First-principles data

With PBEsol, we obtain for the (100) surface of Ni2InSb (Pmn21) (3.8 Å film) an average nearest-neighbour interatomic distance of 2.490 Å, a geometric slab thickness excluding atomic radii of 3.296 Å and a minimum nearest-neighbour distance of 2.475 Å.
Calculations on a (010) slab of orthorhombic FeB4 (7.9 Å thick film) with PBE (remark: doubtful) yield an average nearest-neighbour interatomic distance of 1.744 Å, a geometric slab thickness excluding atomic radii of 7.335 Å and a minimum nearest-neighbour distance of 1.622 Å.
Calculations on the (11-20) surface of LiNbO3-type ZnSnO3 (R3c) (8.0 Å film) with PBE yield an average nearest-neighbour interatomic distance of 1.994 Å, a geometric slab thickness excluding atomic radii of 7.540 Å and a minimum nearest-neighbour distance of 1.884 Å.
Calculations on a (10-11) slab of ε-TiO (4.7 Å thick film) with PBEsol yield an average nearest-neighbour interatomic distance of 1.944 Å, a geometric slab thickness excluding atomic radii of 4.059 Å and a minimum nearest-neighbour distance of 1.892 Å.
Calculations on a (11-20) slab of Si2CGe (P3m1, No. 156) (6.8 Å thick film) with PBEsol yield an average nearest-neighbour interatomic distance of 1.996 Å, a geometric slab thickness excluding atomic radii of 6.786 Å and a minimum nearest-neighbour distance of 1.825 Å.
With PBE, we obtain for a (11-20) slab of wurtzite CdS (P6_3mc, No. 186) (8.4 Å thick film) an average nearest-neighbour interatomic distance of 2.500 Å, a geometric slab thickness excluding atomic radii of 6.589 Å and a minimum nearest-neighbour distance of 2.471 Å.
Calculations on a (11-20) slab of InBAs2 (R3m, No. 160) (5.7 Å thick film) with LDA yield an average nearest-neighbour interatomic distance of 2.127 Å, a geometric slab thickness excluding atomic radii of 4.497 Å and a minimum nearest-neighbour distance of 1.779 Å.
With PBE, we obtain for the (11-20) surface of NaSbSSe (R3m) (8.1 Å film) an average nearest-neighbour interatomic distance of 2.586 Å, a geometric slab thickness excluding atomic radii of 6.403 Å and a minimum nearest-neighbour distance of 2.457 Å.
With PBEsol, we obtain for a (11-20) slab of hR6-CaSi2 (3.9 Å thick film) an average nearest-neighbour interatomic distance of 2.499 Å, a geometric slab thickness excluding atomic radii of 2.114 Å and a minimum nearest-neighbour distance of 2.274 Å.
With PBEsol, we obtain for the (11-20) surface of FeCoNi (P3m1) (4.9 Å film) an average nearest-neighbour interatomic distance of 2.368 Å, a geometric slab thickness excluding atomic radii of 3.677 Å and a minimum nearest-neighbour distance of 2.344 Å.
With LDA, we obtain for a (11-20) slab of delafossite PdCoO2 (7.0 Å thick film) an average nearest-neighbour interatomic distance of 1.862 Å, a geometric slab thickness excluding atomic radii of 5.523 Å and a minimum nearest-neighbour distance of 1.808 Å.
With PBEsol, we obtain for the (110) surface of TiPdZn2 (P4/mmm) (8.5 Å film) an average nearest-neighbour interatomic distance of 2.595 Å, a geometric slab thickness excluding atomic radii of 6.556 Å and a minimum nearest-neighbour distance of 2.560 Å.
Calculations on a (001) slab of lacunar spinel V4GaS8 (F-43m, No. 216) (14.4 Å thick film) with PBEsol yield an average nearest-neighbour interatomic distance of 2.268 Å, a geometric slab thickness excluding atomic radii of 12.27 Å and a minimum nearest-neighbour distance of 2.198 Å.
Calculations on a (010) slab of In2AlGaP4 (Cm, No. 8) (10.1 Å thick film) with r²SCAN yield an average nearest-neighbour interatomic distance of 2.396 Å, a geometric slab thickness excluding atomic radii of 8.594 Å and a minimum nearest-neighbour distance of 2.314 Å.
Calculations on the (010) surface of Ca2Ge2Se3Te3 (Cm) (9.6 Å film) with PBEsol yield an average nearest-neighbour interatomic distance of 2.639 Å, a geometric slab thickness excluding atomic radii of 9.167 Å and a minimum nearest-neighbour distance of 2.426 Å.
With PBE, we obtain for a (100) slab of SnMgO2 (P4/nmm, No. 129) (9.3 Å thick film) an average nearest-neighbour interatomic distance of 2.059 Å, a geometric slab thickness excluding atomic radii of 9.283 Å and a minimum nearest-neighbour distance of 1.886 Å.
Calculations on a (11-20) slab of wurtzite CdTe (P6_3mc, No. 186) (9.2 Å thick film) with PBEsol yield an average nearest-neighbour interatomic distance of 2.767 Å, a geometric slab thickness excluding atomic radii of 7.324 Å and a minimum nearest-neighbour distance of 2.750 Å.
Calculations on a (010) slab of CsNC (Amm2, No. 38) (14.4 Å thick film) with r²SCAN yield an average nearest-neighbour interatomic distance of 1.868 Å, a geometric slab thickness excluding atomic radii of 11.76 Å and a minimum nearest-neighbour distance of 1.170 Å.
With PBEsol, we obtain for a (010) slab of AuAlS3 (Cc, No. 9) (11.3 Å thick film) an average nearest-neighbour interatomic distance of 2.260 Å, a geometric slab thickness excluding atomic radii of 9.724 Å and a minimum nearest-neighbour distance of 2.151 Å.
Calculations on the (110) surface of CaGeN2 (I-42d) (3.8 Å film) with PBEsol yield an average nearest-neighbour interatomic distance of 1.910 Å, a geometric slab thickness excluding atomic radii of 2.297 Å and a minimum nearest-neighbour distance of 1.756 Å.
With r²SCAN, we obtain for the (001) surface of InAs (Pa-3) (3.7 Å film) an average nearest-neighbour interatomic distance of 2.594 Å, a geometric slab thickness excluding atomic radii of 2.459 Å and a minimum nearest-neighbour distance of 2.594 Å.
Calculations on the (110) surface of Fe2Co2PtNi (P4/mmm) (6.1 Å film) with PBE yield an average nearest-neighbour interatomic distance of 2.430 Å, a geometric slab thickness excluding atomic radii of 4.160 Å and a minimum nearest-neighbour distance of 2.370 Å.
Calculations on the (100) surface of PdPtSn8 (C222) (12.9 Å film) with PBEsol yield an average nearest-neighbour interatomic distance of 2.701 Å, a geometric slab thickness excluding atomic radii of 12.04 Å and a minimum nearest-neighbour distance of 2.637 Å.
Calculations on a (111) film of PtNi3 (thickness of about 8 Å, with substitution of the outermost Pt by Ge) with PBE yield an average nearest-neighbour interatomic distance of 2.528 Å, a thickness between the outermost atoms of 6.377 Å and a distance from a substituted site to the nearest host atom in the film of 2.586 Å.